Simulation summary

Calculations on TiFCl$_{2}$⁻(g) → TiCl$_{2}$(g) + F⁻(g) with ωB97M-V//ωB97X-D3(BJ) (remark: not checked against measurements) yield an energy of dissociation at 0 K of 4.48 eV. With LDA on r²SCAN+rVV10 geometries, we obtain for a short-circuited Cu(111)/HfO$_{2}$(001)/Cu(111) capacitor with a polar Pca2_1 film (film: 8 cation layers, single domain, electrodes: FCC Cu strained to film, interfaces: abrupt, polarization reference: cubic fluorite) (remark: the same calculation in r2SCAN+rVV10 missed its lab check; the electrode is strained by up to 5.3%; includes any change in the interface's bonding) an n-type Schottky barrier for P away from the electrode relative to P toward it of -0.19 eV. Calculations on Cl/α-MoO$_{3}$(010) (bare surface) (adsorbate loading of 0.77 per nm²) with rev-vdW-DF2//r²SCAN+rVV10 (remark: not checked against measurements) yield a binding energy to the surface (negative if bound) of -0.20 eV and a ΔE$_{ads}$ relative to ½ Cl$_{2}$(g) of 1.21 eV. Calculations on Zr incorporated on the Ta sublattice in Ta$_{3}$N$_{5}$ in Cmcm, orthorhombic (4c site, 6-fold coordinated by nitrogen, average site–N distance 2.08 Å) with r²SCAN with HSE06 band edges (remark: this method missed its lab check) yield a highest thermodynamically stable charge state of 3 e and a minimum stable charge q$_{min}$ of -1 e. Calculations on an interstitial O atom complexed with C incorporated on the N sublattice in beta-Si$_{3}$N$_{4}$ in P6$_{3}$/m, hexagonal (charge 0, spin 1/2, on the N site with 3 Si at a mean 1.74 Å, about Cs symmetry, nucleus: Si with 4 N at 1.73 to 1.74 Å, 4.81 Å from the atom with the most spin, mean of 2 alike) with PBEsol on HSE06 geometries yield an integrated spin magnetization in the atom's Voronoi volume of 0.003 electrons. Calculations on interstitial H near the interface of Al2O3 on As-terminated In0.5Ga0.5As(001) (9.2 Å into the In0.5Ga0.5As from interface 1, the upper As-terminated (001) face of In0.5Ga0.5As against Al2O3, bonded to 1 As + 1 In at charge +1, bonded to 1 Ga at charge -1) with HISS (remark: one site in one model; a metastable level in HSE06; its depth differs with its charge; the same calculation in HSE06 missed its lab check) yield an energy of the 0/-1 transition level relative to the valence-band edge of In$_{0.5}$Ga$_{0.5}$As of 0.60 eV. With HSE06, we obtain for an interstitial H atom complexed with Al incorporated on the Si sublattice in sinoite (Si$_{2}$N$_{2}$O) (charge -1, spin 1/2, about C1 symmetry, nucleus: Si with 1 O at 1.62 Å and 3 N at 1.71 to 1.73 Å, 2.89 Å from the atom with the most spin) (remark: this charge is never the stable one; the isotropic part lacks core polarization) an eigenvalue of A(²⁹Si) closest to zero of -0.49 MHz, a median-magnitude eigenvalue of A(²⁹Si) of -0.53 MHz and a ²⁹Si principal hyperfine coupling constant of largest magnitude of -2.08 MHz. With HSE06 + Boltzmann transport with a constant relaxation time, we obtain for orthorhombic Y$_{3}$Ge$_{5}$ (structure optimized with r2SCAN, axes chosen so that b > c > a) (remark: the same calculation in r2SCAN missed its lab check on Hall coefficients for a constant mean free path; a component's sign depends on the scattering that is assumed; so anisotropic that a polycrystal's value can lie far from the mean) an ordinary low-field Hall coefficient R$_{H}$ for B ∥ a at 295 K (negative for electrons) of 3.46 ×10⁻¹⁰ m³/C, a normal Hall coefficient at 295 K (low field along b, negative for n-type conduction) of 2.73 ×10⁻¹⁰ m³/C, an ordinary weak-field Hall coefficient at 295 K with the field along the c axis (negative for electron-like carriers) of 8.73 ×10⁻¹⁰ m³/C and an orientationally averaged weak-field ordinary Hall coefficient at 295 K of 4.97 ×10⁻¹⁰ m³/C. With r²SCAN on r²SCAN+rVV10 geometries, we obtain for a C atom (bonded to H, O and 2 C) of intact adsorbed AlMe2(OiPr) on Si(100)(2×1) with 0.5 ML OH and 0.5 ML H paired on each dimer, with OH confined to one side of the row (coverage = 0.85/nm2) a C Bader charge (ground state) of 0.57 e, a Bader charge of C with the core hole (hole charge included) of -0.54 e and an adsorbate's uptake of Bader electrons in response to core ionisation (overstates the charge transfer) of 0.09. With HISS, we obtain for one added water molecule (whole or as two hydroxyls) in amorphous In-Ga-Zn oxide (In:Ga:Zn = 2:1:1) (remark: a learned potential made the glass; not checked against measurements, and a related check on crystals missed) a standard deviation over sites beside voids of the energy as two hydroxyls less that as the whole molecule of 0.29 eV. Calculations on BH$_{3}$ adsorbed on the Mo(110) surface precovered with 8.0 × 10^14 O atoms/cm² (periodic surface cell of 1.12 square nanometres) with rev-vdW-DF2 (remark: the layer rearranges into a higher form than its reference, and a lower one may exist) yield a shortest B–Mo bond length between adsorbate and surface of 2.26 Å, a shortest H–Mo bond length between adsorbate and surface of 1.99 Å and a max. B-H bond length (adsorbate) of 1.27 Å. Calculations on solid Cu(hfac)2 (molecular crystal, space group P-1, 1 formula unit per primitive cell) with PBE0-D4//rev-vdW-DF2 (remark: the same calculation in rev-vdW-DF2 missed its lab check on differences between like compounds; melting and decomposition are ignored; this method overstates metal-organics' vapor pressures, on average over tenfold; a very soft mode may overstate the entropy and pressure) yield a decimal logarithm of the saturated vapour pressure in Pa at 0 °C of 0.3, a decimal logarithm of the saturated vapour pressure in Pa at 25 °C of 1.9, a decimal logarithm of the saturated vapour pressure in Pa at 50 °C of 3.2, a decimal logarithm of the saturated vapour pressure in Pa at 100 °C of 5.3 and a solid–vapour equilibrium temperature at 1 Torr of 303 K.